Computed values

Compound	Case	Theory	Remark	Quadrupole coupling C_Q of ¹⁷O [MHz]
low-density amorphous InGaZnO4 (5.24 g/cm³)	O atom (bonded to 1 In, 1 Ga and 1 Zn; 3.11 Å from the defect) at an O vacancy (charge 0; the missing O was bonded to 1 In, 1 Ga and 1 Zn; nearest metals Zn at 1.6 Å, Ga at 1.8 Å, In at 2.5 Å, Zn at 2.6 Å and In at 3.1 Å)	HSE06 on r²SCAN geometries	such values missed their lab check; a learned potential made the glass	5.58